Simulation summary

According to DFT (r2SCAN), H transport along the Σ11 (113)/[1-10] symmetric tilt grain boundary in face-centred cubic Al (remark: this method missed its lab check) has a segregation energy referenced to the solute's lowest-energy site in bulk Al (negative values favor segregation) of -0.25 eV.